Simulation summary

## InAlSb2 [P-4m2], -0.75% biaxial strain in the (001) plane
GGA-PBE results
lattice strain perpendicular to the (001) planes: 0.725 %

## Sr2NbTiO6 [P4/mmm], -1% biaxial strain in the (001) plane
GGA-PBEsol results
lattice strain perpendicular to the (001) planes: 0.546 %

## RuNiAl₂ [#123], +0.8% biaxial strain in the (001) plane
GGA-PBE results
lattice strain perpendicular to the (001) planes: -0.582 %

## ordered W₀.₇₅Mo₀.₂₅O₃ [#75], +2% biaxial strain in the (001) plane
GGA-PBEsol results
lattice strain perpendicular to the (001) planes: -0.463 %

## ordered CdS₀.₅Se₀.₅ [#115], +3% biaxial strain in the (001) plane
GGA-PBEsol results
lattice strain perpendicular to the (001) planes: -4.580 %

## ordered Ge₀.₉Si₀.₁ [#119], -1.2% biaxial strain in the (001) plane
r²SCAN results
lattice strain perpendicular to the (001) planes: 0.807 %

## Ba₃ZrSn₂O₉ [#123], +2.4% biaxial strain in the (001) plane
GGA-PBE results
lattice strain perpendicular to the (001) planes: -1.284 %

## MoGeSi [#107], +3% biaxial strain in the (001) plane
GGA-PBEsol results
lattice strain perpendicular to the (001) planes: -1.121 %

## V₃Fe₃Co₂ [#115], -0.5% biaxial strain in the (001) plane
GGA-PBEsol results
lattice strain perpendicular to the (001) planes: 0.523 %

## Hf3Zr4C2N5 [I4mm], +0.8% biaxial strain in the (001) plane
GGA-PBEsol results
lattice strain perpendicular to the (001) planes: -0.327 %

## Fe4AsP [P4mm], +2.4% biaxial strain in the (001) plane
GGA-PBEsol results
lattice strain perpendicular to the (001) planes: -1.702 %

## Ti₄NbN₅ [#87], -1.5% biaxial strain in the (001) plane
r²SCAN results
lattice strain perpendicular to the (001) planes: 0.668 %

## NaNb₄O₅F [#123], +2% biaxial strain in the (001) plane
r²SCAN results
lattice strain perpendicular to the (001) planes: -1.052 %

## chalcopyrite CGSe, -1.6% biaxial strain in the (001) plane
GGA-PBEsol results
lattice strain perpendicular to the (001) planes: 1.922 %

## Hf₂Nb₂CrN₅ [#139], -2.4% biaxial strain in the (001) plane
GGA-PBEsol results
lattice strain perpendicular to the (001) planes: 1.539 %

## Cu2ZnGeSe4 [I-4], -1.5% biaxial strain in the (001) plane
GGA-PBEsol results
lattice strain perpendicular to the (001) planes: 1.857 %

## Fe₂Co₂PtNi [#99], -2.4% biaxial strain in the (001) plane
GGA-PBE results
lattice strain perpendicular to the (001) planes: 3.973 %

## CeAgCuGe2 [I-4m2], -1% biaxial strain in the (001) plane
GGA-PBE results
lattice strain perpendicular to the (001) planes: 0.991 %

## Mn3FeNi4 [P4/mmm], -1% biaxial strain in the (001) plane
GGA-PBEsol results
lattice strain perpendicular to the (001) planes: 1.668 %

## VTaO₄ [#109], +1% biaxial strain in the (001) plane
GGA-PBEsol results
lattice strain perpendicular to the (001) planes: -0.806 %

## GeSc₂Se₂Te₂ [#119], +1% biaxial strain in the (001) plane
r²SCAN results
lattice strain perpendicular to the (001) planes: -0.299 %

## Sr₃ZrTi₂O₉ [#123], +1.6% biaxial strain in the (001) plane
GGA-PBE results
lattice strain perpendicular to the (001) planes: -0.823 %

## ordered Mg₀.₂₅Zn₀.₇₅O [#121], +0.75% biaxial strain in the (001) plane
GGA-PBE results
lattice strain perpendicular to the (001) planes: -1.114 %

## ZrHfO4 [I-4m2], +1.5% biaxial strain in the (001) plane
GGA-PBEsol results
lattice strain perpendicular to the (001) planes: -1.843 %

## ordered Zr₀.₅Ti₀.₅Cu [#99], +0.5% biaxial strain in the (001) plane
GGA-PBEsol results
lattice strain perpendicular to the (001) planes: -0.815 %

## TiNb₃Co₈ [#115], -1.5% biaxial strain in the (001) plane
GGA-PBE results
lattice strain perpendicular to the (001) planes: 1.408 %

## Cu2FeSnSe4 [I-42m], +1.5% biaxial strain in the (001) plane
GGA-PBEsol results
lattice strain perpendicular to the (001) planes: -2.041 %

## MnFeCo3Ni3 [P4mm], +1.5% biaxial strain in the (001) plane
GGA-PBEsol results
lattice strain perpendicular to the (001) planes: -1.647 %

## MgSn₅O₆ [#99], +1.2% biaxial strain in the (001) plane
PBE+D3(BJ) results
lattice strain perpendicular to the (001) planes: -1.272 %

## AlPO₄ (aluminum orthophosphate) [#82], +2% biaxial strain in the (001) plane
r²SCAN results
lattice strain perpendicular to the (001) planes: -0.844 %

## Sr2AlTaO6 [P4/mmm], +1.5% biaxial strain in the (001) plane
r²SCAN results
lattice strain perpendicular to the (001) planes: -1.004 %

## TiSiN [I41md], +0.8% biaxial strain in the (001) plane
GGA-PBE results
lattice strain perpendicular to the (001) planes: -0.634 %